Simulation summary

crystal, case, theory, remark, O 1s BE shift (initial state only) vs. mean O BE of the defect-free film [eV], "O 1s binding energy shift in the initial-state approximation, relative to the same atom without the defect [eV]"
low-density amorphous InGaZnO₄ (4.75 g/cm³), "O atom (bonded to 2 In and 1 Zn; 3.23 Å from the defect) at an O vacancy (charge +2; the missing O was bonded to 3 In; nearest metals In at 2.3 Å, In at 2.5 Å, In at 2.7 Å, Ga at 3.2 Å and Ga at 3.6 Å)", DFT-r2SCAN, "not checked against measurements; a learned potential made the glass; without the cell's charged background, about 0.2 eV higher per unit of positive charge; with the core hole its sign may differ", 0.33, 0.51